Simulation summary

[DFT-r2SCAN] triclinic BaCu2GeSeS3 (space group #1): mean Bader basin volume (Ba) = 27.4 Å³, mean Bader basin volume (Cu) = 16.7 Å³, mean Bader basin volume (Ge) = 13.3 Å³, mean Bader basin volume (Se) = 31.3 Å³, mean Bader basin volume (S) = 28.1 Å³
[DFT-r2SCAN] hexagonal Mg2Ni3Ga (space group #194): mean Bader basin volume (Mg) = 5.8 Å³, mean Bader basin volume (Ni) = 17.7 Å³, mean Bader basin volume (Ga) = 16.3 Å³
[r²SCAN+U] monoclinic Mn3OF5 (space group #10): mean Bader basin volume (Mn) = 9.3 Å³, mean Bader basin volume (O) = 14.6 Å³, mean Bader basin volume (F) = 13.9 Å³
[DFT-r2SCAN] La2Pd6As3 (space group P-62m): mean Bader basin volume (La) = 21.0 Å³, mean Bader basin volume (Pd) = 19.0 Å³, mean Bader basin volume (As) = 18.8 Å³
[DFT-r2SCAN] orthorhombic Y3Pd (space group #62): mean Bader basin volume (Y) = 24.8 Å³, mean Bader basin volume (Pd) = 38.7 Å³
[DFT-r2SCAN] monoclinic CdTeO4 (cadmium tellurate) (space group #13): mean Bader basin volume (Cd) = 13.9 Å³, mean Bader basin volume (Te) = 9.0 Å³, mean Bader basin volume (O) = 13.4 Å³
[DFT-r2SCAN] orthorhombic HfPd5Au6 (space group #71): mean Bader basin volume (Hf) = 12.1 Å³, mean Bader basin volume (Pd) = 15.6 Å³, mean Bader basin volume (Au) = 17.9 Å³
[DFT-r2SCAN] tetragonal La5Si2Bi (space group #140): mean Bader basin volume (La) = 28.4 Å³, mean Bader basin volume (Si) = 30.3 Å³, mean Bader basin volume (Bi) = 44.9 Å³
[r²SCAN+rVV10] tetragonal Na10Se4S (space group #87): mean Bader basin volume (Na) = 10.5 Å³, mean Bader basin volume (Se) = 55.0 Å³, mean Bader basin volume (S) = 49.8 Å³
[DFT-r2SCAN] rhombohedral Y2Mg2Ni15 (space group #166): mean Bader basin volume (Y) = 14.2 Å³, mean Bader basin volume (Mg) = 5.3 Å³, mean Bader basin volume (Ni) = 13.6 Å³
[DFT-r2SCAN] orthorhombic LaNiSn3 (space group #65): mean Bader basin volume (La) = 23.8 Å³, mean Bader basin volume (Ni) = 16.6 Å³, mean Bader basin volume (Sn) = 27.2 Å³
[r²SCAN+rVV10] CeYSe3 (space group Cmcm): mean Bader basin volume (Ce) = 21.1 Å³, mean Bader basin volume (Y) = 14.9 Å³, mean Bader basin volume (Se) = 32.9 Å³
[DFT-r2SCAN] monoclinic Ti2V2Mo3 (space group #12): mean Bader basin volume (Ti) = 11.3 Å³, mean Bader basin volume (V) = 14.8 Å³, mean Bader basin volume (Mo) = 18.4 Å³
[DFT-r2SCAN] ZnGa6Al2 (space group P-6m2): mean Bader basin volume (Zn) = 15.8 Å³, mean Bader basin volume (Ga) = 18.0 Å³, mean Bader basin volume (Al) = 15.0 Å³
[DFT-r2SCAN] CrMnPt6 (space group P4/mmm): mean Bader basin volume (Cr) = 9.4 Å³, mean Bader basin volume (Mn) = 9.6 Å³, mean Bader basin volume (Pt) = 16.7 Å³
[DFT-r2SCAN] tetragonal CaSc3Ag4 (space group #123): mean Bader basin volume (Ca) = 13.6 Å³, mean Bader basin volume (Sc) = 12.7 Å³, mean Bader basin volume (Ag) = 29.0 Å³
[DFT-r2SCAN] Zr6AlTe2 (space group P-62m): mean Bader basin volume (Zr) = 19.0 Å³, mean Bader basin volume (Al) = 22.7 Å³, mean Bader basin volume (Te) = 31.1 Å³
[DFT-r2SCAN] hexagonal YHg2 (space group #191): mean Bader basin volume (Y) = 17.1 Å³, mean Bader basin volume (Hg) = 27.2 Å³
[DFT-r2SCAN] NbVNi4 (space group C2/m): mean Bader basin volume (Nb) = 12.8 Å³, mean Bader basin volume (V) = 9.8 Å³, mean Bader basin volume (Ni) = 12.3 Å³
[DFT-r2SCAN] orthorhombic MgZnAl4 (space group #47): mean Bader basin volume (Mg) = 6.3 Å³, mean Bader basin volume (Zn) = 17.5 Å³, mean Bader basin volume (Al) = 19.2 Å³
[DFT-r2SCAN] monoclinic MnPd3In (space group #15): mean Bader basin volume (Mn) = 11.6 Å³, mean Bader basin volume (Pd) = 17.5 Å³, mean Bader basin volume (In) = 15.3 Å³
[DFT-r2SCAN] tetragonal CaYIn6 (space group #123): mean Bader basin volume (Ca) = 14.3 Å³, mean Bader basin volume (Y) = 17.5 Å³, mean Bader basin volume (In) = 28.1 Å³
[r²SCAN+rVV10] C36H26Cl2N2O8 (space group P-1): mean Bader basin volume (C) = 9.7 Å³, mean Bader basin volume (H) = 5.3 Å³, mean Bader basin volume (O) = 17.6 Å³, mean Bader basin volume (N) = 13.2 Å³, mean Bader basin volume (Cl) = 29.6 Å³
[DFT-r2SCAN] orthorhombic TaRu2P (space group #62): mean Bader basin volume (Ta) = 13.0 Å³, mean Bader basin volume (Ru) = 14.9 Å³, mean Bader basin volume (P) = 13.3 Å³